Calculated properties

FeCdGa5 in Ama2 by DFT-LDA => mean density of states in a window of roughly ±0.4 eV centred on E_F 0.433 states/eV per atom
manganese aluminum (MnAl) in Pm-3m, spins tetrahedral by GGA-PBEsol => mean density of states in a window of roughly ±0.4 eV centred on E_F 0.911 states/eV per atom, highest spin magnetic moment among all atomic sites 2.013 μB, energy difference ΔE with respect to the FM-initialised solution 79.21 meV per Mn atom [measured: MnAl (τ, P4/mmm): ordered moment = 1.94 μB (for Mn)]
MoHf4Ge3 in I4/mcm by vdW-DF-cx => mean density of states in a window of roughly ±0.4 eV centred on E_F 0.547 states/eV per atom
NiPtMo4 in Pm, on the lattice of Ru4PtNi by GGA-PBEsol => mean density of states in a window of roughly ±0.4 eV centred on E_F 0.796 states/eV per atom
Ga7As3Bi4 in R3m by GGA-PBEsol => mean density of states in a window of roughly ±0.4 eV centred on E_F 0.114 states/eV per atom
Ta2Sn3Se10 in P-3m1 by HSE06+D3(BJ) => mean density of states in a window of roughly ±0.4 eV centred on E_F 0.223 states/eV per atom
PtPdFe4B4 in P4/m, no spin by HISS => mean density of states in a window of roughly ±0.4 eV centred on E_F 0.290 states/eV per atom
B4Al2PSb5 in P3m1 by TASK => mean density of states in a window of roughly ±0.4 eV centred on E_F 0.089 states/eV per atom
Ta2WMoSe8 in P-6m2, +1.6% uniaxial strain along [11-20] by rev-vdW-DF2 => mean density of states in a window of roughly ±0.4 eV centred on E_F 0.383 states/eV per atom, strain energy per atom 2.395 meV atom⁻¹, stress along the uniaxial loading direction (positive for tension) 2.292 GPa
VMo3Se4Te4 in Pm by DFT-LDA => mean density of states in a window of roughly ±0.4 eV centred on E_F 0.396 states/eV per atom
Pb6Ru4Y in I-42m, on the lattice of YRu4Sn6 by MS-B86bl => mean density of states in a window of roughly ±0.4 eV centred on E_F 0.621 states/eV per atom
Sr3MnFeO7 in Cmmm by r2SCAN+rVV10 => mean density of states in a window of roughly ±0.4 eV centred on E_F 0.107 states/eV per atom, spin polarization ratio near the Fermi energy 78.21 %, highest spin magnetic moment among all atomic sites 3.247 μB
ScNbZr2Ti4As4 in Amm2 by GGA-PBEsol => mean density of states in a window of roughly ±0.4 eV centred on E_F 0.636 states/eV per atom
CdErCsTe3 in Cmcm by GGA-PBEsol => mean density of states in a window of roughly ±0.4 eV centred on E_F 0.856 states/eV per atom, spin polarization ratio near the Fermi energy -74.18 %, highest spin magnetic moment among all atomic sites 2.620 μB
RhW2Ti3 in I4/mmm, I4/mmm order with 56% unlike pairs by GGA-PBEsol => mean density of states in a window of roughly ±0.4 eV centred on E_F 0.864 states/eV per atom
niobium(IV) sulfide (NbS2) in P6_3/mmc, on the lattice of NbSe2 by r2SCAN+D3(BJ) => mean density of states in a window of roughly ±0.4 eV centred on E_F 0.641 states/eV per atom